- calcium-ferrite-type CaGa2O4 (Pnma): G0W0 from r2SCAN minimum vertical gap from one-shot GW before the excitonic correction 5.87 eV
- Ge₂InLiO₆ pyroxene, gap: G0W0: G0W0 from r2SCAN minimum vertical gap from one-shot GW before the excitonic correction 5.46 eV
- sodium neodymium bromide Na₃NdBr₆ (R-3), gap: G0W0: G0W0 from r2SCAN (remark: 4f levels left out) minimum vertical gap from one-shot GW before the excitonic correction 7.43 eV
- Ca₂N₈Si₅ (Cc): G0W0 from r2SCAN minimum vertical gap from one-shot GW before the excitonic correction 5.62 eV
- wolframite-type NbO₄Sc: G0W0 from r2SCAN minimum vertical gap from one-shot GW before the excitonic correction 5.54 eV
- Rb2AlH2F3 (Cmmm), gap: G0W0: G0W0 from r2SCAN minimum vertical gap from one-shot GW before the excitonic correction 8.06 eV
- zinc tantalum nitride Zn₂TaN₃ (Cmc2₁): G0W0 from r2SCAN minimum vertical gap from one-shot GW before the excitonic correction 3.87 eV
- strontium tantalum oxide Sr₄Ta₆O₁₉ (I23): G0W0 from r2SCAN minimum vertical gap from one-shot GW before the excitonic correction 4.63 eV